DFT results

r2SCAN+rVV10 gives wurtzite Al0.67Sc0.33N with Y on 16.7% of the cation sites ((0001) film at +3% biaxial strain, one quasi-random Al24Sc16Y8N48 cell) an effective coordination number of Al of 3.9, a mean bond length of Al of 1.942 Å, an effective coordination number of Sc of 4.3, a mean bond length of Sc of 2.140 Å, an effective coordination number of Y of 4.5 and a mean bond length of Y of 2.273 Å.